InGaAl2P4(010) surface (space group Cm), thickness t = 5.9 Å
functional: HSE06@PBE
IP: 5.95 eV